amorphous In-Ga oxide (In:Ga = 3:1), In atom (bonded to 5 O; 3.86 Å from the defect) at an O vacancy (charge 0; the missing O was bonded to 4 In; nearest metals In at 1.5 Å, In at 2.2 Å, In at 2.2 Å, In at 2.5 Å and In at 3.7 Å)
functional: LAK on r2SCAN geometries
remark: such values missed their lab check, which had only other elements; a learned potential made the glass
quadrupole coupling C_Q of ¹¹⁵In: 201 MHz

In-Zn-O in the amorphous phase (In:Zn at. ratio 5:1), In atom (bonded to 6 O; 3.65 Å from the defect) at interstitial H (charge -1; as H on metal; nearest metals In at 1.8 Å, In at 1.9 Å, In at 3.0 Å, In at 3.5 Å and Zn at 3.6 Å)
functional: r2SCAN meta-GGA
remark: such values missed their lab check, which had only other elements; a learned potential made the glass; usually not the lowest form at this charge
quadrupole coupling C_Q of ¹¹⁵In: -217 MHz
field-gradient asymmetry η: 0.09

In-Ga-O in the amorphous phase (In:Ga at. ratio 1:1), In atom (bonded to 6 O at 2.07 to 2.38 Å), non-defective cell, melt-quench realization 7
functional: r2SCAN meta-GGA
remark: such values missed their lab check, which had only other elements; a learned potential made the glass
quadrupole coupling C_Q of ¹¹⁵In: -158 MHz
field-gradient asymmetry η: 0.27

amorphous In-Ga oxide (In:Ga = 2:1), In atom (bonded to 6 O; 2.17 Å from the defect) at an O vacancy (charge +2; the missing O was bonded to 2 In and 2 Ga; nearest metals In at 1.8 Å, Ga at 2.1 Å, In at 2.2 Å, Ga at 2.6 Å and Ga at 3.4 Å)
functional: r2SCAN meta-GGA
remark: such values missed their lab check, which had only other elements; a learned potential made the glass; includes a lasting rearrangement of the glass
quadrupole coupling C_Q of ¹¹⁵In: 282 MHz
field-gradient asymmetry η: 0.13

In₂O₃ (amorphous), In atom (bonded to 5 O; to 4 O without the defect; 2.59 Å from the defect) at interstitial H (charge -1; as a hydroxyl; nearest metals In at 2.3 Å, In at 2.6 Å, In at 2.7 Å, In at 2.9 Å and In at 3.0 Å)
functional: HSE06 on r2SCAN geometries
remark: such values missed their lab check, which had only other elements; a learned potential made the glass; metals trap two of the electrons, and in HSE06 such forms are almost never as stable as charge +1; includes a lasting rearrangement of the glass
quadrupole coupling C_Q of ¹¹⁵In: -188 MHz

amorphous mixed oxide of indium, gallium and zinc in the atomic proportions 2:1:2, In atom (with a share of the trapped electrons; neighbours O at 2.19, 2.19, 2.25 and 2.29 Å; nearest metal In at 2.85 Å; 1.97 Å from the defect) at an O vacancy holding one H (charge -1; as H on metal; the missing O was bonded to 2 In and 2 Zn; nearest metals In at 2.0 Å, Zn at 2.0 Å, In at 2.1 Å, Zn at 2.3 Å and Ga at 3.4 Å)
functional: HSE06 on r2SCAN geometries
remark: such values missed their lab check, which had only other elements; a learned potential made the glass; it may ionize in a larger cell; metals trap two of the electrons, and in HSE06 such forms are almost never as stable as charge +1
quadrupole coupling C_Q of ¹¹⁵In: 237 MHz
field-gradient asymmetry η: 0.76

In-Zn-O in the amorphous phase (In:Zn at. ratio 2:1), In atom (bonded to 5 O; 3.56 Å from the defect) at an O vacancy (charge +2; the missing O was bonded to 3 In; nearest metals In at 2.0 Å, In at 2.3 Å, Zn at 3.3 Å, In at 3.3 Å and In at 3.6 Å)
functional: HSE06 on r2SCAN geometries
remark: such values missed their lab check, which had only other elements; a learned potential made the glass; the structure isn't a minimum in HSE06; includes a lasting rearrangement of the glass
quadrupole coupling C_Q of ¹¹⁵In: 131 MHz

amorphous mixed oxide of indium, gallium and zinc in the atomic proportions 1:1:2, In atom (bonded to 6 O; 3.54 Å from the defect) at interstitial H (charge -1; as H on metal; nearest metals Zn at 1.6 Å, Ga at 1.7 Å, Ga at 3.5 Å, In at 3.5 Å and In at 3.6 Å)
functional: LAK on r2SCAN geometries
remark: such values missed their lab check, which had only other elements; a learned potential made the glass; usually not the lowest form at this charge
quadrupole coupling C_Q of ¹¹⁵In: 256 MHz

amorphous mixed oxide of indium, gallium and zinc in the atomic proportions 5:1:3, In atom (bonded to 5 O and 1 H; to 6 O without the defect; 1.89 Å from the defect) at an O vacancy with one H 2.5 Å away (charge -1; as H on metal; the missing O was bonded to 2 In, 1 Ga and 1 Zn; the metals nearest to the vacant site are In at 1.8 Å, In at 1.9 Å, In at 2.7 Å, In at 3.3 Å and Ga at 3.6 Å)
functional: HSE06 on r2SCAN geometries
remark: such values missed their lab check, which had only other elements; a learned potential made the glass; it may ionize in a larger cell; metals trap two of the electrons, and in HSE06 such forms are almost never as stable as charge +1
quadrupole coupling C_Q of ¹¹⁵In: 192 MHz

amorphous In-Ga-Zn oxide (In:Ga:Zn = 3:2:1), In atom (with a share of the trapped electrons; neighbours O at 2.11, 2.12 and 2.17 Å; nearest metal In at 2.90 Å; 3.02 Å from the defect) at interstitial H (charge -1; as a hydroxyl; nearest metals Ga at 2.4 Å, In at 2.5 Å, In at 2.8 Å, In at 3.0 Å and In at 3.6 Å)
functional: HSE06 on r2SCAN geometries
remark: such values missed their lab check, which had only other elements; a learned potential made the glass; it may ionize in a larger cell; metals trap two of the electrons, and in HSE06 such forms are almost never as stable as charge +1
quadrupole coupling C_Q of ¹¹⁵In: 140 MHz
field-gradient asymmetry η: 0.64

amorphous In-Ga oxide (In:Ga = 1:2), In atom (bonded to 5 O; 2.71 Å from the defect) at interstitial H (charge +1; as a hydroxyl; nearest metals Ga at 2.4 Å, In at 2.6 Å, In at 2.7 Å, In at 3.0 Å and Ga at 3.1 Å)
functional: r2SCAN meta-GGA
remark: such values missed their lab check, which had only other elements; a learned potential made the glass
quadrupole coupling C_Q of ¹¹⁵In: 200 MHz
field-gradient asymmetry η: 0.67

amorphous In-Ga-Zn oxide (In:Ga:Zn = 2:3:1), In atom (bonded to 6 O at 2.09 to 2.45 Å), defect-free, quenched sample 5
functional: r2SCAN meta-GGA
remark: such values missed their lab check, which had only other elements; a learned potential made the glass
quadrupole coupling C_Q of ¹¹⁵In: 271 MHz
field-gradient asymmetry η: 0.64

amorphous mixed oxide of indium, gallium and zinc in the atomic proportions 10:1:1, In atom (bonded to 5 O at 2.05 to 2.23 Å), non-defective cell, melt-quench realization 6
functional: r2SCAN meta-GGA
remark: such values missed their lab check, which had only other elements; a learned potential made the glass
quadrupole coupling C_Q of ¹¹⁵In: 330 MHz
field-gradient asymmetry η: 0.65

amorphous In-Zn oxide (In:Zn = 1:1), In atom (bonded to 6 O; 3.89 Å from the defect) at interstitial H (charge +1; as a hydroxyl; nearest metals Zn at 2.5 Å, Zn at 2.5 Å, Zn at 2.5 Å, In at 2.7 Å and In at 2.8 Å)
functional: HSE06 on r2SCAN geometries
remark: such values missed their lab check, which had only other elements; a learned potential made the glass; includes a lasting rearrangement of the glass
quadrupole coupling C_Q of ¹¹⁵In: -83 MHz

amorphous In-Ga oxide (In:Ga = 1:5), In atom (neighbours O at 2.05, 2.11, 2.11, 2.11 and 2.25 Å; nearest metal Ga at 2.97 Å; 2.6 Å from the defect) at interstitial H (charge +1; as a hydroxyl; nearest metals Ga at 2.5 Å, In at 2.6 Å, Ga at 2.6 Å, In at 2.6 Å and Ga at 2.7 Å)
functional: r2SCAN meta-GGA
remark: such values missed their lab check, which had only other elements; a learned potential made the glass
quadrupole coupling C_Q of ¹¹⁵In: 188 MHz
field-gradient asymmetry η: 0.72

amorphous mixed oxide of indium, gallium and zinc in the atomic proportions 3:1:1, In atom (bonded to 6 O; 3.89 Å from the defect) at an O vacancy with one H 2.8 Å away (charge -1; as H on metal; the missing O was bonded to 3 In and 1 Ga; the metals nearest to the vacant site are Ga at 1.4 Å, In at 2.0 Å, In at 2.5 Å, In at 3.6 Å and Ga at 3.9 Å)
functional: HSE06 on r2SCAN geometries
remark: such values missed their lab check, which had only other elements; a learned potential made the glass; metals trap two of the electrons, and in HSE06 such forms are almost never as stable as charge +1
quadrupole coupling C_Q of ¹¹⁵In: 172 MHz